First-principles data

compound & case & functional & remark & Ti 2p3/2 core-level binding energy relative to E$_F$ (calibrated against one experimental peak) [eV] \\
\hline
clean (100) surface of TiN & surface Ti atom (bonded to 5 N, and to N of the adsorbate; 0.1 Å below the adsorbate-free surface's top heavy atom) beside intact adsorbed trisilylamine, surface coverage 0.86 nm⁻² & RPBE ΔSCF on r2SCAN+rVV10 geometries & its lab check passed, but had no case like this; its calibration, in a metal, may not carry over; at best metastable, as a reacted form is lower & 454.66 \\